Calculations on an extra Ru atom in amorphous HfAl2O5 (charge +2, mean over cells) with DD-PBE0 on r²SCAN geometries (remark: not checked against measurements; a learned potential made the glass; an electronic state is unsure) yield a diffusion barrier for 10 Å of travel starting at the global-minimum site of 3.38 eV.

Calculations on a single interstitial Ba atom in a-InGaZnO4 (charge +2, mean over cells) with PBEsol on r²SCAN geometries (remark: not checked against measurements; a learned potential made the glass; a lower path may be missing) yield a diffusion barrier for 10 Å of travel starting at the global-minimum site of 3.91 eV.

Calculations on an extra Cu atom in amorphous TiO2 (charge +2, mean over cells) with r2SCAN meta-GGA (remark: not checked against measurements; a learned potential made the glass; a lower path may be missing) yield a diffusion barrier for 10 Å of travel starting at the global-minimum site of 1.96 eV.

With r2SCAN meta-GGA, we obtain for a single interstitial Li atom in a-Si4O5N2 (charge 0, mean over cells) (remark: not checked against measurements; a learned potential made the glass; charge or spin leaves the guest in some cells) a diffusion barrier for 10 Å of travel starting at the global-minimum site of 1.25 eV.

With DD-PBE0 on r²SCAN geometries, we obtain for a single interstitial K atom in a-AlN (charge +1, mean over cells) (remark: not checked against measurements; a learned potential made the glass; a lower path may be missing) a diffusion barrier for 10 Å of travel starting at the global-minimum site of 4.44 eV.

Calculations on a single interstitial Ru atom in a-Si2N2O (charge 0, mean over cells) with r2SCAN meta-GGA (remark: not checked against measurements; a learned potential made the glass; the guest binds to a flaw of the glass in some cells) yield a diffusion barrier for 10 Å of travel starting at the global-minimum site of 3.01 eV.

With r2SCAN meta-GGA, we obtain for an added Y atom in a-SiCN:H (H content 39 at.%) (charge +1, mean over cells) (remark: not checked against measurements; the glass is a bond-switching model; a lower path may be missing) a diffusion barrier for 10 Å of travel starting at the global-minimum site of 3.71 eV.

With r2SCAN meta-GGA, we obtain for a single interstitial Y atom in a-Si4O5N2 (charge 0, mean over cells) (remark: not checked against measurements; a learned potential made the glass; charge or spin leaves the guest in some cells; a lower path may be missing) a diffusion barrier for 10 Å of travel starting at the global-minimum site of 3.44 eV.

Calculations on an interstitial Mo atom in a-SiOₓ (x = 1.5) (charge +1, mean over cells) with PBEsol on r²SCAN geometries (remark: not checked against measurements; the glass is a bond-switching model; an electronic state is unsure; a saddle is unconfirmed) yield a diffusion barrier for 10 Å of travel starting at the global-minimum site of 2.20 eV.

With r²SCAN+rVV10 on r²SCAN geometries, we obtain for a single interstitial Ir atom in a-HfO2 (charge +1, mean over cells) (remark: not checked against measurements; a learned potential made the glass; a lower path may be missing) a diffusion barrier for 10 Å of travel starting at the global-minimum site of 3.87 eV.

Calculations on an additional Al atom in porous low-k organosilicate (SiCOH) containing two CH3 groups for every three Si (charge 0, mean over cells) with DD-PBE0 on r²SCAN geometries (remark: not checked against measurements; the glass is a bond-switching model; a lower path may be missing) yield a diffusion barrier for 10 Å of travel starting at the global-minimum site of 2.64 eV.

Calculations on an added Na atom in a-SiCN:H (H content 21 at.%) (charge +1, mean over cells) with HSE06 on r²SCAN geometries (remark: not checked against measurements; the glass is a bond-switching model; the guest binds to a flaw of the glass in some cells) yield a diffusion barrier for 10 Å of travel starting at the global-minimum site of 1.69 eV.

Calculations on an extra Al atom in amorphous Na2Si2O5 (charge +3, mean over cells) with r²SCAN+rVV10 on r²SCAN geometries (remark: not checked against measurements; a learned potential made the glass; a lower path may be missing) yield a diffusion barrier for 10 Å of travel starting at the global-minimum site of 3.79 eV.

With DD-PBE0 on r²SCAN geometries, we obtain for an extra Li atom in amorphous phosphosilicate with eight Si per P (charge +1, mean over cells) (remark: not checked against measurements; the glass is a bond-switching model) a diffusion barrier for 10 Å of travel starting at the global-minimum site of 0.92 eV.

Calculations on a single interstitial Al atom in a-Ga2O3 (charge +1, mean over cells) with DD-PBE0 on r²SCAN geometries (remark: not checked against measurements; a learned potential made the glass; charge or spin leaves the guest in some cells; an electronic state is unsure; a lower path may be missing) yield a diffusion barrier for 10 Å of travel starting at the global-minimum site of 3.76 eV.

Calculations on a single interstitial Ru atom in a-In2O3 (charge +4, mean over cells) with r²SCAN+rVV10 on r²SCAN geometries (remark: not checked against measurements; a learned potential made the glass; charge or spin leaves the guest in some cells; an electronic state is unsure; a saddle is unconfirmed; a lower path may be missing) yield a diffusion barrier for 10 Å of travel starting at the global-minimum site of 5.07 eV.

With r²SCAN+rVV10 on r²SCAN geometries, we obtain for a single K interstitial in silicon-rich amorphous SiN:H with 13% H content (charge +1, mean over cells) (remark: not checked against measurements; the glass is a bond-switching model; a lower path may be missing) a diffusion barrier for 10 Å of travel starting at the global-minimum site of 5.98 eV.

Calculations on a single interstitial Na atom in a-Al2O3 (charge +1, mean over cells) with HSE06 on r²SCAN geometries (remark: not checked against measurements; a learned potential made the glass; a lower path may be missing) yield a diffusion barrier for 10 Å of travel starting at the global-minimum site of 2.81 eV.

With HSE06 on r²SCAN geometries, we obtain for a single interstitial Na atom in a-Zr2Al2O7 (charge +1, mean over cells) (remark: not checked against measurements; a learned potential made the glass) a diffusion barrier for 10 Å of travel starting at the global-minimum site of 2.30 eV.

Calculations on an extra Al atom in amorphous phosphosilicate with eight Si per P (charge 0, mean over cells) with PBEsol on r²SCAN geometries (remark: not checked against measurements; the glass is a bond-switching model; a saddle is unconfirmed; charge or spin leaves the guest in some cells; a lower path may be missing) yield a diffusion barrier for 10 Å of travel starting at the global-minimum site of 5.43 eV.

With r²SCAN+rVV10 on r²SCAN geometries, we obtain for an extra Cu atom in amorphous phosphosilicate with eight Si per P (charge 0, mean over cells) (remark: not checked against measurements; the glass is a bond-switching model) a diffusion barrier for 10 Å of travel starting at the global-minimum site of 1.24 eV.

With r2SCAN meta-GGA, we obtain for an interstitial Ga atom in a-SiOₓ (x = 1.5) (charge +1, mean over cells) (remark: not checked against measurements; the glass is a bond-switching model) a diffusion barrier for 10 Å of travel starting at the global-minimum site of 0.88 eV.

With DD-PBE0 on r²SCAN geometries, we obtain for a single interstitial Cu atom in a-SnO2 (charge +2, mean over cells) (remark: not checked against measurements; a learned potential made the glass) a diffusion barrier for 10 Å of travel starting at the global-minimum site of 2.55 eV.

Calculations on a single interstitial Li atom in a-InGaZnO4 (charge +1, mean over cells) with r2SCAN meta-GGA (remark: not checked against measurements; a learned potential made the glass) yield a diffusion barrier for 10 Å of travel starting at the global-minimum site of 1.53 eV.

Calculations on one Al atom dissolved in the fluorosilicate dielectric (SiOF) with 7% F (charge +1, mean over cells) with r²SCAN+rVV10 on r²SCAN geometries (remark: not checked against measurements; the glass is a bond-switching model) yield a diffusion barrier for 10 Å of travel starting at the global-minimum site of 2.52 eV.

With r2SCAN meta-GGA, we obtain for a single Al interstitial in bond-switching amorphous SiO2 of ordinary density (charge 0, mean over cells) (remark: not checked against measurements; the glass is a bond-switching model) a diffusion barrier for 10 Å of travel starting at the global-minimum site of 2.64 eV.

Calculations on an added zinc atom in amorphous SiO2 with OH/Si = 1/6 (charge 0, mean over cells) with HSE06 on r²SCAN geometries (remark: not checked against measurements; the glass is a bond-switching model; a lower path may be missing) yield a diffusion barrier for 10 Å of travel starting at the global-minimum site of 2.39 eV.

With r²SCAN+rVV10 on r²SCAN geometries, we obtain for an extra Cu atom in OSG (SiCOH) with a methyl group on every Si (charge +1, mean over cells) (remark: not checked against measurements; the glass is a bond-switching model; a saddle is unconfirmed) a diffusion barrier for 10 Å of travel starting at the global-minimum site of 0.99 eV.

With r²SCAN+rVV10 on r²SCAN geometries, we obtain for sodium interstitial in amorphous SiBCN with 8% hydrogen (charge +1, mean over cells) (remark: not checked against measurements; the glass is a bond-switching model; the guest binds to a flaw of the glass in some cells) a diffusion barrier for 10 Å of travel starting at the global-minimum site of 0.99 eV.

With r2SCAN meta-GGA, we obtain for an additional Ga atom in porous low-k organosilicate (SiCOH) containing two CH3 groups for every three Si (charge +1, mean over cells) (remark: not checked against measurements; the glass is a bond-switching model) a diffusion barrier for 10 Å of travel starting at the global-minimum site of 0.49 eV.

Calculations on interstitial K in a-C:H (36 at.% H) (charge +1, mean over cells) with DD-PBE0 on r²SCAN geometries (remark: not checked against measurements; the glass is a bond-switching model; a lower path may be missing) yield a diffusion barrier for 10 Å of travel starting at the global-minimum site of 1.47 eV.

With DD-PBE0 on r²SCAN geometries, we obtain for interstitial Sr in a-SiN:H with 20 at.% H (charge 0, mean over cells) (remark: not checked against measurements; the glass is a bond-switching model; a lower path may be missing; the guest binds to a flaw of the glass in some cells) a diffusion barrier for 10 Å of travel starting at the global-minimum site of 3.59 eV.